Computed values

Task: estimate the r²SCAN+rVV10 result for Mn<sub>4</sub>SnTe<sub>2</sub> (P4/nmm).
Answer: D<sub>calc</sub> 5.48 g/cm³, decomposition energy ΔE<sub>d</sub> (compound minus competing phases) 69 meV per atom and atomisation energy per atom 3.47 eV atom⁻¹

Task: estimate the DFT (PBE) result for Sc<sub>2</sub>Ir<sub>6</sub>B<sub>3</sub> (R-3m).
Answer: D<sub>calc</sub> 13.42 g/cm³, decomposition energy ΔE<sub>d</sub> (compound minus competing phases) 138 meV per atom, atomisation energy per atom 6.94 eV atom⁻¹ and N(E<sub>F</sub>) 0.49 per eV per atom

Task: estimate the r²SCAN+U result for Ni5Pt2O10 (C2/m).
Answer: D<sub>calc</sub> 7.59 g/cm³ and decomposition energy ΔE<sub>d</sub> (compound minus competing phases) 55 meV per atom

Task: estimate the r2SCAN meta-GGA result for Na2LiVO4 (Fdd2).
Answer: D<sub>calc</sub> 2.40 g/cm³ and atomisation energy per atom 4.73 eV atom⁻¹

Task: estimate the r2SCAN meta-GGA result for YFeI (P-3m1).
Answer: D<sub>calc</sub> 5.50 g/cm³, atomisation energy per atom 4.04 eV atom⁻¹ and N(E<sub>F</sub>) 0.35 per eV per atom

Q: What does r²SCAN+U give for K<sub>5</sub>V<sub>12</sub>O<sub>6</sub>F<sub>17</sub> (P4/mmm)?
A: The D<sub>calc</sub> is 3.90 g/cm³.

Q: What does r2SCAN meta-GGA give for U<sub>2</sub>Si (P6/mmm)?
A: The D<sub>calc</sub> is 15.72 g/cm³, the atomisation energy per atom is 5.29 eV atom⁻¹ and the N(E<sub>F</sub>) is 1.56 per eV per atom.

Task: estimate the r²SCAN+rVV10 result for Na<sub>2</sub>Ag<sub>2</sub>SnS<sub>4</sub> (Ibam).
Answer: D<sub>calc</sub> 4.08 g/cm³ and atomisation energy per atom 3.35 eV atom⁻¹